PBEsol gives Ta2W4Mo (space group Cm) a lowest optical phonon at the zone centre (negative if imaginary) of 94.79 cm⁻¹. TASK predicts that triclinic Mg₂AlGa₃S₄Se₄ (space group P1) has a calculated band gap of 3.93 eV. optB88-vdW gives a neutral Au vacancy in MgAu2O4 (space group C2/c) (28-atom cell) a calculated gap between filled and empty levels of 0.000 eV. mBEEF gives orthorhombic HgZn₄S₄Se (space group Imm2) (remark: doubtful: it includes the strain energy of another functional's geometry) a formation energy of -0.70 eV per atom. r2SCAN+D3(BJ) predicts that the (010) orthorhombic MgZn₄O₅ surface (space group Immm) (6.4 Å film) has an ionization potential of 5.09 eV. HSE06 predicts that a (110) film of Ta3In (about 7 Å thick, with Cd for the outermost In) has a density of states within about 0.2 eV of the Fermi level of 0.675 states/eV per atom. PET-OMat-S (machine-learned potential) gives triclinic Fe₄As₄Te₃Se (space group P1) a bulk modulus of 126 GPa. r2SCAN predicts that orthorhombic BaIn₂Te₄ (space group Cccm) has a calculated widest gap near the Fermi level of 1.322 eV and a calculated gap between filled and empty levels of 1.322 eV.